gas-phase ion-pair formation e⁻ + Zr(iPr)Cl3 → ZrCl3⁻ + iPr⁺ + e⁻
functional: PBE0-D3(BJ)//ωB97X-D3(BJ)
remark: not checked against measurements; a ground state's spin is unsure
thermochemical threshold Eth(0 K): 8.68 eV

amorphous InGaZnO4 with 6.9 × 10¹⁴ OH groups/cm², reaction O-GaCl2* + H2O → O-GaCl(OH)* + HCl (co-reactant's ligand exchange; following O-H* + GaCl3 → O-GaCl2* + HCl; the grafted Ga is bonded to one O and one OH of the surface), periodic cell with a 1.16 nm² cross section
functional: r²SCAN+rVV10
remark: one patch of a glass that a learned potential made
post-reaction bond distance R(Ga-O) of the newly formed bond: 1.78 Å

ScAl (Pm-3m), Al_Sc–V_Sc defect complex
functional: r²SCAN + transition-state theory with r²SCAN vibrations
remark: this method missed its lab check on diffusion in compounds
log10 of the defect diffusion coefficient in cm²/s at 300 °C: -15.7

methylated amorphous SiO2 (a model of SiOCH), with 2.8 Si-CH3 and 1.4 OH per nm², reaction Ru(tmm)(CO)3 → Ru(tmm)(CO)2* + CO (Ru(tmm)(CO)3 = tricarbonyl(trimethylenemethane)ruthenium) at a full inhibitor layer of HCOOH (bound by HCOOH + OH* → CHO2* + H2O; 1.4 per nm²), less one molecule per cell,, 1.45 nm² cell
functional: rev-vdW-DF2//r²SCAN+rVV10
remark: not checked against measurements; an unconfirmed saddle; one patch of a glass that a learned potential made; the slab may have a lower form
saddle-point energy relative to the isolated reactants: 1.33 eV
Ea from the adsorbed state: 1.78 eV
ETS(inhibited) − ETS(uninhibited), each at its best site: 0.12 eV

an O vacancy in amorphous In-Ga-Zn oxide (In:Ga:Zn = 3:1:2), 168-atom sample no. 2, Fermi level at the conduction band minimum, against ½O2
functional: DFT (r2SCAN)
remark: a learned potential made the glass; not checked against measurements
combined formation (lowest) and long-range migration energy, E_f + Eb, in the +2 charge state: 2.77 eV

fluorine-passivated Si(100)-2×1 surface with one fluorine atom on each dimer atom, etch step (*Si)2CF2 + F2(g) → (*Si)CF3 + *SiF (F2 breaking the C-Si back bond; once the site has reacted with 1 F2; C in place of the reacting Si atom), periodic slab with a lateral area of 1.18 nm²
functional: r²SCAN+rVV10
C–F distance of the newly created bond at the product geometry: 1.37 Å
Si–F distance of the newly created bond at the product geometry: 1.63 Å

(0001) surface of ruthenium with every fcc hollow occupied by one hydrogen atom, intact adsorbed NH2, θ = 0.99 nm⁻²
functional: r²SCAN on r²SCAN+rVV10 geometries
remark: at best metastable, as a reacted form is lower; a bond of the surface opens
electron work function (EWF) with adsorbate: 4.48 eV

adsorbed WF6 on the hydroxylated (-111) surface of monoclinic HfO2, with 2.3 terminal and 2.3 bridging OH groups per nm², intact molecule, surface coverage 0.76 nm^-2
functional: RPA+rSE@PBEsol//r²SCAN+rVV10
remark: not checked against measurements
electronic adsorption energy ΔE_ads, exothermic negative: -2.44 eV

amorphous 10:1:1 indium-gallium-zinc oxide, In atom (bonded to 6 O at 2.10 to 2.52 Å), pristine structure from quench run 4
functional: HSE06 on r²SCAN geometries
remark: such values missed their lab check, which had only other elements; a learned potential made the glass
¹¹⁵In quadrupolar coupling constant C_Q: 249 MHz

bare C54-TiSi2(001), surface Ti atom (bonded to 8 Si, and to I of the adsorbate; 0.1 Å above the adsorbate-free surface's top heavy atom; one of 2 alike) beside reacted SiH2I2 (split into SiH2 (on Si and Ti) and 2 × I (on Ti)), coverage 0.64 per nm²
functional: PBEsol ΔSCF on r²SCAN+rVV10 geometries
remark: its lab check passed, but had no case like this; the thin slab distorts; the surface is metastable, as it has a lower form; other products may be lower
Ti 2p3/2 binding energy shift relative to the substrate peak: 0.65 eV

dissociative ionization of gaseous Hf(SiH3)Cl3 into Hf(SiH3)Cl2 + Cl⁺ + 2 e⁻ by electron impact
functional: PBE0-D3(BJ)//ωB97X-D3(BJ)
remark: not checked against measurements
thermochemical threshold Eth(0 K): 18.37 eV

amorphous 4:1:1 indium-gallium-zinc oxide, O atom (bonded to 2 In and 1 Ga at 1.84 to 2.32 Å), pristine structure from quench run 4
functional: DFT (r2SCAN)
remark: such values missed their lab check; a learned potential made the glass; the sign means little, as η is near 1
¹⁷O quadrupolar coupling constant C_Q: 3.27 MHz
asymmetry parameter η of the electric field gradient tensor: 0.93

reaction NiCp2(g) + 1/3 Si3H8(g) → NiSi(s) + 2 CpH(g) + 1/3 H2(g)
functional: ωB97M(2) with measured sublimation enthalpies and rev-vdW-DF2's formation energy of the solid
remark: the same calculation in ωB97M-V missed its lab check
ΔrH(298 K): -1.14 eV

3C-silicon carbide, point defect Hf(C)
functional: DFT (r2SCAN)
remark: the spin is unsure
number of unpaired electrons (q = +4): 0.0
number of unpaired electrons (q = +3): 1
number of unpaired electrons (q = +2): 0.0
number of unpaired electrons (q = +1): 1
number of unpaired electrons (q = 0): 0.0
local magnetic moment on the Hf atom in charge state +3, within its PAW sphere: 0.30 Bohr magnetons

Si substituting for Mo at the Σ5 (310)[001] symmetric tilt grain boundary in bcc Mo, silicon at an areal density of one atom per 0.31 nm² of interface, tensile loading normal to the interface at 0 K, transverse lattice held constant, 52-site bicrystal with a minimum width of 5.2 Å and interfaces 13 Å apart, strain based on the impurity-free bicrystal's length
functional: DFT (r2SCAN)
remark: not fully relaxed
largest void radius r_void to the nearest atomic center at ε = 12%: 2.9 Å
largest lateral slip between neighbouring atoms (at 12% strain): 1.2 Å

gas-phase reaction SnH2(thf) → SnH2 + THF, thf: tetrahydrofuran
functional: a collision-limit estimate on PBE0-D3(BJ)
remark: not checked against measurements
upper-bound log10 k(p→∞) at 200 °C, with k in s⁻¹: 9.2
upper-bound log10 k(p→∞) at 300 °C, with k in s⁻¹: 10.5
upper-bound log10 k(p→∞) at 400 °C, with k in s⁻¹: 11.4

two-atom system of uncharged Mg and S in free space, lowest electronic state found, unrestricted calculation
functional: scalar-relativistic r²SCAN
expectation value of S² at a separation of 0.9 Å: 0.00
expectation value of S² at a separation of 1 Å: 0.00
expectation value of S² at a separation of 1.1 Å: 0.00
expectation value of S² at a separation of 1.2 Å: 0.00
expectation value of S² at a separation of 1.3 Å: 0.00
expectation value of S² at a separation of 1.4 Å: 0.00

elementary step CH3C(CH3)OH* + * → CH3C(CH3)O* + H* on Co(0001)
functional: r²SCAN+rVV10//rev-vdW-DF2
remark: not checked against measurements
reaction energy with each species adsorbed separately: -1.10 eV

the gas-phase reaction Mo(CH2CHCH2)4 → Mo(CH2CHCH2)3 + CH2CHCH2
functional: CCSD(T)//PBE0-D3(BJ)
remark: not checked against measurements; the program warned about an electronic state
reaction enthalpy at 298 K: 231.5 kJ/mol

CaPdSn2 (Cmcm), r²SCAN meta-GGA geometry, axes labelled b, c, a from longest to shortest
functional: r²SCAN + spin-orbit coupling
areal ballistic conductance for transport normal to the (001) plane: 0.419 ×10¹⁵ S/m²
areal ballistic conductance for transport normal to the (100) plane: 0.354 ×10¹⁵ S/m²
areal ballistic conductance for transport normal to the (010) plane: 0.368 ×10¹⁵ S/m²
areal ballistic conductance for transport normal to the (110) plane: 0.369 ×10¹⁵ S/m²
areal ballistic conductance for transport normal to the (101) plane: 0.405 ×10¹⁵ S/m²
areal ballistic conductance for transport normal to the (011) plane: 0.443 ×10¹⁵ S/m²

W on Hf's site in a stack of orthorhombic Hf0.5Zr0.5O2 between W(001) electrodes, at interface 1, 1.7 Å from the electrode's outer plane, bonded to 6 O, 7.5×10¹³ per cm²
functional: LAK
remark: one site in one model; the defect moves or rebonds away from this site; includes another atom's leaving its site; another form of the defect shifts it differently; only its sign was checked against measurements
change in electron barrier height, ΔΦB,n (positive = higher EWF): 0.28 eV

vanadium disilicide (P6_222), (10-13) facet, outer planes as cut: V2/Si/Si2/V at depths of 0.0/0.3/0.6/0.9 Å
functional: RPBE//rev-vdW-DF2
remark: not checked against measurements
E_vac − EF: 3.6 eV
measured: VSi2 (P6222): work function = 3.2 eV (298 K)

Ca-doped polar orthorhombic HfO2 (Pca2₁) with Ca on 3.12% of cation sites and charge-compensating vacancies on 1.56% of O sites, (111) thin film, in-plane biaxial strain +2%, one Hf31CaO63 quasirandom supercell, homogeneous ferroelectric switching along the polar/spacer layer-exchange path
functional: HSE06 on r²SCAN+rVV10 geometries
remark: not checked against measurements; may be too low, as this method's own top may lie elsewhere; another path to the same state is lower
ΔEsw (switching barrier): 35.3 meV per formula unit

zinc telluride (F-43m), point defect W(Zn)
functional: r²SCAN+rVV10
dNN(W–Te) at q = +2: 2.64 Å
off-centre displacement of the W atom at charge +2: 0.07 Å
dNN(W–Zn) at q = -1: 2.65 Å
off-centre displacement of the W atom at charge -1: 2.54 Å
dNN(W–Zn) at q = -2: 2.62 Å
off-centre displacement of the W atom at charge -2: 2.66 Å